Task: estimate the r2SCAN with semicore states result for an O atom (bonded to 3 Ga at 1.84 to 1.89 Å) in amorphous gallium zinc oxide with an atomic Ga:Zn ratio of 5:1 (sample 4, generated by quenching, no defect introduced) (remark: such values missed their lab check; a learned potential made the glass).
Answer: C_Q(¹⁷O) 5.55 MHz

Q: What does LAK on r2SCAN geometries give for an O atom (bonded to 3 In; 3.70 Å from the defect) at an O vacancy (charge 0; the missing O was bonded to 2 In and 2 Zn; nearest metals In at 1.8 Å, Zn at 1.8 Å, Zn at 2.5 Å, In at 2.7 Å and Zn at 3.1 Å) in amorphous indium zinc oxide with an atomic In:Zn ratio of 1:2 (remark: such values missed their lab check; a learned potential made the glass)?
A: The C_Q(¹⁷O) is 3.39 MHz.

Q: What does r2SCAN with semicore states give for an O atom (bonded to 3 In and 1 Zn at 1.91 to 2.46 Å) in amorphous indium zinc oxide with an atomic In:Zn ratio of 2:1 (sample 6, generated by quenching, no defect introduced) (remark: such values missed their lab check; a learned potential made the glass)?
A: The C_Q(¹⁷O) is 3.39 MHz.

Task: estimate the HSE06 on r2SCAN geometries result for an O atom (bonded to 2 In and 1 Ga; 3.02 Å from the defect) at an O vacancy holding one H (charge +1; as H on metal; the missing O was bonded to 3 Ga; nearest metals Ga at 1.8 Å, Ga at 2.0 Å, Ga at 2.5 Å, Ga at 3.4 Å and In at 3.6 Å) in amorphous InGaZnO_x (In/Ga/Zn molar ratio 1/4/1) (remark: such values missed their lab check; a learned potential made the glass).
Answer: C_Q(¹⁷O) 6.13 MHz

Q: What does r2SCAN with semicore states give for an O atom (bonded to 1 In and 2 Ga at 1.81 to 2.16 Å) in amorphous InGaZnO_x (In/Ga/Zn molar ratio 2/3/1) (sample 4, generated by quenching, no defect introduced) (remark: such values missed their lab check; a learned potential made the glass)?
A: The C_Q(¹⁷O) is 4.17 MHz.

Task: estimate the DFT-r2SCAN result for an O atom (neighbours Ga at 1.92 Å (which has 4 O), Ga at 1.95 Å (4 O), Ga at 2.03 Å (5 O), In at 2.59 Å (6 O); 3.77 Å from the defect) at interstitial H (charge -1; as H on metal; nearest metals Ga at 1.5 Å, In at 2.7 Å, Ga at 2.8 Å, Ga at 3.5 Å and Ga at 3.6 Å) in amorphous indium gallium oxide with an atomic In:Ga ratio of 1:2 (remark: such values missed their lab check; a learned potential made the glass; usually not the lowest form at this charge; includes a lasting rearrangement of the glass).
Answer: C_Q(¹⁷O) 3.90 MHz and quadrupole asymmetry parameter η 0.60

Task: estimate the LAK on r2SCAN geometries result for an O atom (bonded to 2 Ga and 1 Zn at 1.83 to 1.94 Å) in amorphous InGaZnO_x (In/Ga/Zn molar ratio 1/1/2) (sample 8, generated by quenching, no defect introduced) (remark: such values missed their lab check; a learned potential made the glass).
Answer: C_Q(¹⁷O) 5.39 MHz

Task: estimate the DFT-r2SCAN result for an O atom (bonded to 2 Ga and 1 Zn; to 3 Ga and 1 Zn without the defect; 3.45 Å from the defect) at an O vacancy (charge +2; the missing O was bonded to 1 Ga and 2 Zn; nearest metals Zn at 1.9 Å, Ga at 2.2 Å, Zn at 2.6 Å, Ga at 3.2 Å and Ga at 3.9 Å) in amorphous gallium zinc oxide with an atomic Ga:Zn ratio of 1:2 (remark: such values missed their lab check; a learned potential made the glass; includes a lasting rearrangement of the glass).
Answer: C_Q(¹⁷O) 5.14 MHz and quadrupole asymmetry parameter η 0.58